Calculated properties

| compound | case | functional | remark | result |
|---|---|---|---|---|
| hydrogen interstitial (H_i) in a-In-Ga-Zn-O with In:Ga:Zn = 2:1:2 | 161-atom sample no. 2 | HSE06 + transition-state theory with r²SCAN prefactors | a learned potential made the glass; the activation energy is too high, to judge by measurements | base-10 logarithm of the defect diffusivity in cm²/s at 100 °C in the +1 charge state -20.5; base-10 logarithm of the defect diffusivity in cm²/s at 200 °C in the +1 charge state -16.3; base-10 logarithm of the defect diffusivity in cm²/s at 300 °C in the +1 charge state -13.5; base-10 logarithm of the defect diffusivity in cm²/s at 400 °C in the +1 charge state -11.6 |
| vacant oxygen site near the boundary between amorphous SiO2 and the (-201) face of β-phase Ga2O3 | 3.1 Å into the amorphous SiO2 from interface 2, at a site bonded to 2 Si | HSE06 | one site in one model; its rebonding leaves an atom further out short of a bond | net spin moment, q = +2 0.00 μB; shortest Si···Si separation across the vacancy, charge state +2 4.91 Å |
| monoclinic HfO2 | Sn-W pair (SnHf–WHf), charge 0, spin 1, about C1 symmetry, nucleus: Sn with 7 O at 2.03 to 2.35 Å, part of the defect, 3.41 Å from the atom with the most spin | r²SCAN on HSE06 geometries | - | spin density integrated over the atom's Voronoi cell 0.017 electrons |
| third intermediate in the aqueous cleavage of the Si-N bond of Si(NH2)2F-N(SiH3)2 (a cluster model of silicon nitride) by H3PO4 with H3O⁺ | 3 further explicit waters, etchant at 1 mol/L, its parts already together, associative path; at this point: adduct | B3LYP-D4/C-PCM | - | d(Si–N) for the bond to the leaving group 1.795 Å |
| (0001)-oriented β-Si3N4 with 6.0 NH2 and 6.0 NH surface species per nm² | band of the free N-H stretch of hydrogen-bonded NH2 bonded to Hf and Si (the lower in wavenumber of 2 such; one mode per cell) at the reacting site before the step N-H* + N-Hf(NH2)3* → (N)2Hf(NH2)2* + NH3 (earlier: HfCl4 binds at N-H and loses Cl as HCl, then NH3 replaces the grafted group's Cl with NH2, releasing HCl (three times)), 1.5 nm² cell | r²SCAN+rVV10 | such values missed their lab check in r2SCAN+rVV10 | vibrational frequency in the harmonic approximation 3475 1/cm; ν̃_harm with H replaced by ²H 2543 1/cm |
| reaction Ir(hfac)(CO)2(g) + CH3CH2I(g) + 3/2 H2(g) → Ir(s) + 2 CF3CHO(g) + C2H2(g) + 2 CO(g) + CH4(g) + HI(g) | hfac: hexafluoroacetylacetonate | r²SCAN+rVV10//rev-vdW-DF2 | this method missed its lab check, putting depositions too far uphill | ΔE_rxn (electronic) 4.49 eV; Gibbs free energy change at 200 °C for gaseous reactants and products each at 1 bar 1.38 eV; Gibbs free energy change at 300 °C for gaseous reactants and products each at 1 bar 0.78 eV; Gibbs free energy change at 400 °C for gaseous reactants and products each at 1 bar 0.19 eV |
| WSSe bilayer at 50% of the way from AbA BcB to AbA CaC stacking, upper layer Se-W-S and lower layer S-W-Se (bottom to top) | at +2% biaxial strain, sites lettered from the bottom, anions in capitals | r²SCAN+rVV10 | not checked against measurements | energy relative to AbA BcB stacking 13.89 meV per unit cell; interlayer distance between facing atomic planes 3.410 Å |
| clean Mo(110) | C atom (in C14H20HfO; bonded to H and 2 C, and to 2 Mo of the surface; one of 3 alike) of reacted Hf(MeCp)2Me(OMe) (rearranged), coverage 0.65 per nm² | r²SCAN on r²SCAN+rVV10 geometries | other products may be lower | ground-state partial charge on C from Bader analysis -0.29 e; final-state partial charge on C from Bader analysis, including the charge of the core hole -1.21 e; ΔN_Bader of the adsorbate (core-hole state minus ground state, overestimates charge transfer) 0.81; initial-state ΔBE(C 1s) range across like atoms (max − min) 0.15 eV |
| Ge-I | In-F pair (In_Ge–F_i), in its lowest form at each charge | HSE06 | the pair may not be bound; it may have changed its form; a charge isn't stable at this strain | thermodynamic transition level 0/-2 above the valence band edge for +2% biaxial strain on (001), in the most stable defect orientation 0.464 eV |
| gaseous ZnPh2 | name: diphenylzinc | binary-encounter-Bethe (BEB) theory on G0W0 levels//ωB97X-D3(BJ) | not checked against measurements | total electron-impact ionization cross section at 10 eV 0.735 Å²; total electron-impact ionization cross section at 12 eV 2.51 Å²; total electron-impact ionization cross section at 15 eV 6.15 Å²; total electron-impact ionization cross section at 20 eV 12.7 Å²; total electron-impact ionization cross section at 30 eV 22.1 Å²; total electron-impact ionization cross section at 50 eV 29.7 Å² |
| amorphous In-Ga-Zn oxide (In:Ga:Zn = 1:4:1) | Ga atom (bonded to 5 O at 1.86 to 2.09 Å), defect-free, quenched sample 7 | HSE06 on r²SCAN geometries | such values missed their lab check; a learned potential made the glass | C_Q (e²qQ/h) of ⁷¹Ga -10.3 MHz |
| the reaction SiHCH3* → SiCH3* + H* on Sc/Si-terminated ScSi(010) (axes c < a < b) | - | RPBE//rev-vdW-DF2 | not checked against measurements | ΔrE for separately adsorbed species -0.14 eV |
| gallium zinc oxide (amorphous, 1 Ga per 2 Zn) | O atom (bonded to 2 Ga and 2 Zn; 3.90 Å from the defect) at an O vacancy holding one H (charge +1; as H on metal; the missing O was bonded to 1 Ga and 2 Zn; nearest metals Ga at 1.8 Å, Zn at 1.9 Å, Zn at 2.6 Å, Zn at 3.4 Å and Ga at 3.4 Å) | LAK on r²SCAN geometries | such values missed their lab check; a learned potential made the glass | ¹⁷O quadrupolar coupling constant C_Q -3.79 MHz |
| gaseous Rh(C5Me5)(cod) | name: (1,5-cyclooctadiene)(pentamethylcyclopentadienyl)rhodium | binary-encounter-Bethe (BEB) theory on G0W0 levels//ωB97X-D3(BJ) | not checked against measurements | rate coefficient for ionization by electron impact (Maxwell–Boltzmann distribution, k_BT_e = 2 eV) 3.4e-15 m³/s; rate coefficient for ionization by electron impact (Maxwell–Boltzmann distribution, k_BT_e = 3 eV) 1.9e-14 m³/s; rate coefficient for ionization by electron impact (Maxwell–Boltzmann distribution, k_BT_e = 5 eV) 9.9e-14 m³/s; rate coefficient for ionization by electron impact (Maxwell–Boltzmann distribution, k_BT_e = 10 eV) 4.5e-13 m³/s |
| bare rutile TiO2(110) | ordered monolayer of the phosphonic acid C18H39O3P (R-PO(OH)2 → RPO3H* + H*, R = octadecyl, H* on a surface anion), 2.61 molecules per nm², 1 per cell | BEEF-vdW on rev-vdW-DF2 geometries | this kind of calculation missed its lab check; sensitive to the slab's thickness; such changes were mostly too negative | surface-dipole contribution to the work function change on coating (vacuum-level step, no band bending) -1.11 eV |
| Ti-doped antipolar orthorhombic Pbca HfO2 with 6.25% of the cation sites occupied by Ti | clamped to the polar phase's (001) plane at +1% biaxial strain, in its own lowest orientation, one quasi-random Hf30Ti2O64 cell | PBEsol | not checked against measurements | smallest pseudocubic lattice constant 4.936 Å; middle pseudocubic lattice parameter 5.049 Å; longest pseudocubic lattice parameter 5.271 Å |